Simulation summary

crystal  case  functional  remark  result
Cu(100), with half a layer of Cl in fourfold hollows (c(2×2))  reaction Cl* + H2 → H* + HCl, slab cell with a surface area of 1.01 nm²  optB88-vdW//r2SCAN+rVV10  not checked against measurements  reaction energy (from the separated reactants to the adsorbed products) 0.81 eV; reaction energy (from the separated reactants to the separated products) 1.01 eV; desorption energy of the gaseous product 0.20 eV
clean 2×1-reconstructed Si(001) surface containing rebonded SB steps  reaction SiCl2(g) → SiCl2* (addition to dangling bonds; the Si atom bridges the two sites) at two neighbouring rebonded atoms at a step's foot (bare Si and bare Si), lateral cell area of 4.73 nm²  rev-vdW-DF2//r2SCAN+rVV10  not checked against measurements; a structure isn't fully relaxed; its electronic state is in doubt; the steps were kept buckled, though a level form with spins is lower in some methods  reaction energy (from the separated reactants to the product) -2.72 eV
methylated a-SiO2 (SiOCH model) with 2.8 Si-CH3 and 1.4 OH per nm²  reaction O-H* + MoF6 → O-MoF5* + HF, slab cell with a surface area of 1.45 nm²  ωB97M-V//r2SCAN+rVV10  not checked against measurements; one patch of a glass that a learned potential made; the slab may have a lower form  reaction energy (from the separated reactants to the adsorbed products) -0.54 eV; reaction energy (from the separated reactants to the separated products) -0.24 eV; desorption energy of the gaseous product 0.30 eV
amorphous Si52N56H16 (a model of Si-rich SiN:H at 13 at.% H concentration)  reaction Si-Si + HF → Si-F + H-Si of one molecule with one Si-Si bond, at one 2.56 Å bond picked for a low transition state, with the attacked Si bonded to 1 H, 2 N and 1 Si, and the leaving Si to 1 N and 3 Si at angles of 89°, 118° and 126° to the bond  rev-vdW-DF2 on r2SCAN+rVV10 geometries  the same calculation in r2SCAN+rVV10 missed its lab check on reaction energies; the glass is a bond-switching model  reaction energy (from the free gas and the empty glass, negative if favourable) -0.80 eV
bare Ru(0001)  reaction [C4H9S]* + RuCp2 → C5H5* + [C4H9S]Ru(C5H5) (RuCp2 = bis(cyclopentadienyl)ruthenium) at a full inhibitor layer of butanethiol (bound by BuSH → C4H9S* + ½ H2; 5.7 per nm²), 1.57 nm² cell  rev-vdW-DF2//r2SCAN+rVV10  not checked against measurements  reaction energy (from the separated reactants to the separated products) 2.89 eV
amorphous Al2O3 film surface with an areal OH density of 7.2/nm²  reaction [C6H6N]* + GaMe3 → Me* + [C6H6N]GaMe2 (GaMe3 = trimethylgallium) at a full inhibitor layer of aniline (bound by aniline + OH* → C6H6N* + H2O; 4.5 per nm²), slab cell with a surface area of 1.11 nm²  r2SCAN+rVV10  not checked against measurements; one patch of a glass that a learned potential made; the slab has a lower form  reaction energy (from the separated reactants to the separated products) 2.15 eV
the reaction SiH3Cl* → SiH3* + Cl* on Si/Ti-terminated C54-TiSi2(131) (axes a < b < c)  -  optB88-vdW//rev-vdW-DF2  not checked against measurements  reaction energy (each species adsorbed separately) -1.12 eV
the reaction Ru(dmbd)(CO)* → Ru(dmbd)* + CO* on Al-terminated RuAl(100)  dmbd: 2,3-dimethylbutadiene  r2SCAN+rVV10//rev-vdW-DF2  this method puts whole depositions too far uphill  reaction energy (each species adsorbed separately) 1.78 eV
amorphous TiO2 film surface with an areal OH density of 4.1/nm²  reaction O-[C6H11]* + HfCl4 → O-HfCl3* + [C6H11]Cl at a full inhibitor layer of 3-hexyne (bound by hexyne + H* → C6H11*; 2.7 per nm²), less one molecule per cell,, slab cell with a surface area of 1.46 nm²  optB88-vdW//r2SCAN+rVV10  not checked against measurements; one patch of a glass that a learned potential made  reaction energy (from the separated reactants to the adsorbed products) -1.04 eV
Al(N(CH3)3) dissociation to Al + N(CH3)3 (all species adsorbed on Ni(111))  -  r2SCAN+rVV10//rev-vdW-DF2  this method puts whole depositions too far uphill  reaction energy (each species adsorbed separately) 0.31 eV
NH3* ⟶ NH2* + H* dissociation on the mixed Ru/Si-terminated (110) facet of RuSi (CsCl type)  -  optB88-vdW//rev-vdW-DF2  not checked against measurements  reaction energy (each species adsorbed separately) 0.42 eV
clean Si(001)-2×1  reaction SiH3Cl(g) → SiH2Cl* + H* (dissociative adsorption; SiH2Cl goes to the Ge atom and H to the Si atom) at neighbouring atoms of two dimers in one row (bare Si and bare Ge), 2.36 nm² cell  HSE06-D3(BJ)//r2SCAN+rVV10  not checked against measurements; a state with two lone dangling bonds may have a lower, spin-polarized form  reaction energy (from the separated reactants to the product) -1.88 eV
amorphous hydrogenated silicon carbonitride (a-SiCN:H) containing 39 at.% hydrogen (Si36N22C28H54 model)  reaction Si-H + HCl → Si-Cl + H2 of one molecule with one Si-H bond, local environment of one typical 1.49 Å bond: 1 H, 2 N and 1 C around the attacked Si, 1 Si on the leaving H  rev-vdW-DF2 on r2SCAN+rVV10 geometries  the same calculation in r2SCAN+rVV10 missed its lab check on reaction energies; the glass is a bond-switching model  reaction energy (from the free gas and the empty glass, with the by-product removed to the gas, negative if favourable) -0.89 eV
clean strained Ge(001)-(2×1), ε∥ = −1.5%  reaction BH3(g) → BH2* + H* (dissociative adsorption) at the two atoms of one dimer (bare Ge and bare Ge), lateral cell area of 2.48 nm²  HSE06-D3(BJ)//r2SCAN+rVV10  not checked against measurements; other bonds change too  reaction energy (from the separated reactants to the product) -1.46 eV
amorphous hydrogenated silicon carbide (a-SiC:H) containing 42 at.% hydrogen (Si40C44H60 model)  reaction Si-Si + HCl → Si-Cl + H-Si of one molecule with one Si-Si bond, at a representative 2.4 Å Si–Si bond, attacked Si coordinated by 1 H, 1 C and 2 Si, leaving Si by 3 C and 1 Si at 89°, 111° and 119° to the bond  r2SCAN+rVV10  this method missed its lab check on reaction energies; the glass is a bond-switching model  reaction energy (from the free gas and the empty glass, negative if favourable) 0.56 eV
dissociation of adsorbed NO into adsorbed N and O on Al/Ir-terminated IrAl(110)  -  optB88-vdW//rev-vdW-DF2  not checked against measurements  reaction energy (each species adsorbed separately) -1.93 eV
SiClI2* → SiI2* + Cl* on Co/Si-terminated CoSi(100)  -  rev-vdW-DF2  not checked against measurements  reaction energy (each species adsorbed separately) -0.19 eV
*MoO2Cl → *MoOCl + *O over Mo(321)  -  r2SCAN+rVV10//rev-vdW-DF2  this method puts whole depositions too far uphill  reaction energy (each species adsorbed separately) -0.46 eV
*SiCl4 → *SiCl3 + *Cl over Ir(111)  -  optB88-vdW//rev-vdW-DF2  not checked against measurements  reaction energy (each species adsorbed separately) -1.35 eV
TiHNCl* → TiHN* + Cl* on N/Ti-terminated TiN(100)  -  optB88-vdW//rev-vdW-DF2  this method puts whole depositions too far uphill  reaction energy (each species adsorbed separately) 1.25 eV
amorphous Si3N4 with 4.3 NH2 and 4.3 NH per 100 Å² of surface  reaction N-H* + Hf(OtBu)4 → N-Hf(OtBu)3* + tBuOH (Hf(OtBu)4 = tetrakis(tert-butoxo)hafnium) at a full inhibitor layer of butanal (bound by butanal → C4H8O*; 0.9 per nm²), slab cell with a surface area of 1.16 nm²  optB88-vdW//r2SCAN+rVV10  not checked against measurements; its edge-sharing tetrahedra may be unusually reactive; one patch of a glass that a learned potential made; the separated products may be too high; the slab has a lower form  reaction energy (from the separated reactants to the separated products) -0.79 eV
clean monoclinic ZrO2(-111) surface  etch step (*F)3(*O)2(*OH)ZrF → the surface without it + ZrF4(g) (ZrF4 leaving; once the site has reacted with 4 HF), A = 1.33 nm² per surface cell  rev-vdW-DF2//r2SCAN+rVV10  not checked against measurements  reaction energy (to the separated products) 3.23 eV
elementary step Al(CH3)2Cl* → Al(CH3)Cl* + CH3* on Al-terminated γ-phase TiAl(110)  -  rev-vdW-DF2  this method puts whole depositions too far uphill  reaction energy (each species adsorbed separately) 0.01 eV
Co(C2H5)Cl* → CoCl* + C2H5* on Co(0001)  -  RPBE//rev-vdW-DF2  this method puts whole depositions too far uphill  reaction energy (each species adsorbed separately) 0.08 eV